We ran MACE-MPA-0 (machine-learned potential) on tetragonal SSeZn2 (space group P-4m2) and found that its volume per atom is 21.9 Å3/atom.